MoF6 adsorbed on a full inhibitor layer of butylphosphonic acid (bound by BuPO3H2 + OH* → PC4H10O3* + H2O; 3.4 per nm²), less one molecule per cell, on amorphous SiO$_{2}$ with 4.1×10¹⁴ OH/cm² (A = 1.45 nm² per cell) was studied in optB88-vdW//r2SCAN+rVV10 (remark: not checked against measurements; includes a rearrangement of the surface; one patch of a glass that a learned potential made; the slab has a lower form), where its molecular ΔE$_{ads}$ (negative for binding) equals -1.10 eV.